Calculated properties

According to DFT-r2SCAN, slip along [101̄] on the (101) plane of tetragonal TiO₂ (titania) (P4₂/mnm, #136) (slip between atomic layers separated by 0.76 Å) (remark: not checked against measurements; the crystal is soft or unstable, so it depends on the cell's height) has a unstable stacking fault energy (relaxed only along the normal) of 2161 mJ/m², a fraction of the slip at the energy's maximum (relaxed only along the normal) of 0.29 and a greatest restoring stress (relaxed only along the normal) of 27.18 GPa.
According to r2SCAN-D4//ωB97X-D3(BJ), the reaction of RuOF₄ with SiH₄ to form RuO(SiH₃)F₃ and HF in the gas phase (remark: not checked against measurements; a species has a lower, rearranged form) has a reaction enthalpy at 298 K of -72.3 kJ/mol.
According to r2SCAN on r2SCAN+rVV10 geometries, a Zr atom (bonded to 4 Cl, and to N of the surface) of intact adsorbed ZrCl4 on β-Si3N4(0001) with 6.0 NH2 and 6.0 NH per nm² (coverage 0.67 per nm²) has a Bader charge of Zr (ground state) of 2.39 e.
According to DFT-HSE06, substitutional N on the O site in the W(110)/m-HfO₂(010)/W(110) metal–insulator–metal stack (in monoclinic HfO₂, 9.8 Å from the outermost electrode layer at interface 1, site with 3 Hf nearest neighbours, areal density 9.4×10¹³ cm⁻²) (remark: one site in one model; not checked against measurements) has a formation energy at the electrode's Fermi level (against N2 molecules and O2 molecules) of 3.76 eV.
At the LAK on r2SCAN geometries level, an O atom (bonded to 1 In and 2 Ga at 1.80 to 2.14 Å) in amorphous In-Ga-Zn oxide (In:Ga:Zn = 2:2:1) (defect-free, quenched sample 6) (remark: such values missed their lab check; a learned potential made the glass) shows a quadrupole coupling C_Q of ¹⁷O of 4.83 MHz.
At the B3LYP-D4/C-PCM with no outer waters level, the aqueous species Pd(C₅H₇O₂)(H₂O)₂⁺ (square planar, singlet, ligand bound by 2 carbonyl O; ligand, in any protonation state: acetylacetonate) (remark: a structure keeps a stray imaginary mode) shows a bond length from Pd to the ligand's carbonyl O of 1.966 Å and a bond length from Pd to water of 2.091 Å.
According to scalar-relativistic MP2, a single gas-phase pair of neutral H and Ba atoms (zero of energy at infinitely separated atoms, lowest electronic state obtained) (remark: not checked against measurements) has an interaction energy (0.05 Å apart) of 10382.6 eV, an interaction energy (0.07 Å apart) of 6479.2 eV, an interaction energy (0.1 Å apart) of 3762.5 eV, an interaction energy (0.125 Å apart) of 2613.7 eV, an interaction energy (0.2 Å apart) of 1155.4 eV and an interaction energy (0.35 Å apart) of 353.7 eV.
According to transition-state theory on r2SCAN+rVV10, the reaction Ru(PhEt)(Et-chd) → Ru(PhEt)* + Et-chd* (Ru(PhEt)(Et-chd) = (1-ethyl-1,4-cyclohexadiene)(ethylbenzene)ruthenium) at a full inhibitor layer of butanethiol (bound by BuSH → C4H9S* + ½ H2; 5.7 per nm²) on pristine Ru(0001) (A = 1.57 nm², P = 10 Pa) (remark: not checked against measurements; a surface atom is drawn up, over an unknown barrier; from a constrained structure, not a true saddle; its electronic state is in doubt; with estimated vibrations) has a log10 of the prefactor of the reaction from the adsorbed state in s⁻¹ (250 °C) of 15.0 and a log10 of the rate constant of the reaction from the adsorbed state in s⁻¹ (250 °C) of -60.4.
According to HSE06 on r2SCAN geometries, rhombohedral Al₂O₃ (aluminium oxide) (R3̄c, #167) (corundum-type, [21̄1̄0] tensile loading, remaining stresses kept at zero) (remark: past the first instability in r2SCAN; on a coarse k-mesh that may miss the band edges) has a band gap (at r2SCAN's highest stress) of 5.71 eV.
According to PBE0-D3(BJ) on r2SCAN+rVV10 geometries, the reaction Si-N + H2 → Si-H + H-N of one molecule with one Si-N bond in silicon-rich hydrogenated amorphous silicon nitride (SiN:H) with 13% H (modelled as Si52N56H16) (at one 1.85 Å bond picked for a low transition state, with the attacked Si bonded to 4 N, and the leaving N to 3 Si at angles of 110° and 131° to the bond) (remark: not checked against measurements; the glass is a bond-switching model) has an energy of the molecule beside the bond before it reacts (relative to the free gas and the empty glass) of -0.16 eV.
According to PBE0-D3(BJ)/SMD//B3LYP-D4 with no outer waters, the aqueous conversion of [Ca(HO2)(OH)(H2O)5] (distorted pentagonal bipyramidal, singlet, ligand bound by 1 OH, protonated at coordinated O) to [Ca(HO2)(OH)(H2O)4] (pentagonal bipyramidal, singlet, ligand bound by 1 O and 1 OH, protonated at coordinated O) (balanced by liquid water; ligand, in any protonation state: peroxide) (remark: not checked against measurements) has a standard Gibbs energy change at 25 °C of -3.0 kJ/mol.
According to DFT-r2SCAN, an O atom (bonded to 3 In and 1 Zn; 3.89 Å from the defect) at an O vacancy (charge +2; the missing O was bonded to 1 In, 1 Ga and 1 Zn; nearest metals In at 2.6 Å, Zn at 2.9 Å and Zn at 3.4 Å) in low-density amorphous InGaZnO₄ (5.24 g/cm³) (remark: not checked against measurements; a learned potential made the glass; includes a lasting rearrangement of the glass; without the cell's charged background, about 0.2 eV higher per unit of positive charge; with the core hole its sign may differ) has an initial-state O 1s binding-energy shift (relative to its element's mean in the defect-free film) of -0.19 eV and an initial-state O 1s binding-energy shift (relative to the same atom without the defect) of 0.09 eV.
At the PBEsol (partly with r2SCAN force constants) + T-matrix and Boltzmann transport level, a H_C center in diamond (carbon) (defect charge -1, 2S = 2, H in a relaxed off-centre position, n_def = 1×10²⁰ cm⁻³, phonon-carrier scattering not included) (remark: the same calculation in r2SCAN missed its lab check on dopants that give free carriers; leaves out scattering by the defect's spin or reorientation; from a small supercell, whose images affect the defect strongly) shows a lattice thermal conductivity at 300 K (with only the defect's mass change) of 1650 W/(m K) and a lattice thermal conductivity at 300 K (with only the defect's force-constant change) of 724 W/(m K).
According to DFT-r2SCAN, an In atom (bonded to 5 O at 2.07 to 2.15 Å) in amorphous In-Ga-Zn oxide (In:Ga:Zn = 3:1:1) (defect-free, quenched sample 4) (remark: such values missed their lab check, which had only other elements; a learned potential made the glass) has a quadrupole coupling C_Q of ¹¹⁵In of 193 MHz and a field-gradient asymmetry η of 0.59.
According to r2SCAN+rVV10, W(CO)6 adsorbed on a full inhibitor layer of (dimethylamino)trimethylsilane (bound by SiMe3(NMe2) + H* → SiC3H9* + C2H7N; 2.8 per nm²), less one molecule per cell, on amorphous SiO₂ with 4.1 OH per 100 Å² of surface (1.45 nm² of surface per supercell) (remark: one patch of a glass that a learned potential made; the slab has a lower form) has a shortest distance from the molecule's C to an inhibitor's H of 2.67 Å, a height of the precursor's W above the undisturbed layer's top heavy atom of 1.0 Å and a net Bader charge of the adsorbed molecule of -0.03 e.
At the ωB97M-V//ωB97X-D3(BJ) level, the gas-phase reaction CoCp(CO)2 + Si(OH)4 → Co(OSi(OH)3)(CO)2 + CpH (second reactant: a molecular model of a silanol, in a model with no Si-H; surface modeled: silica) (remark: not checked against measurements; part of the path wasn't followed, so the barrier may be higher) shows an activation enthalpy at 298 K (from separated reactants, singlet path) of 139.4 kJ/mol.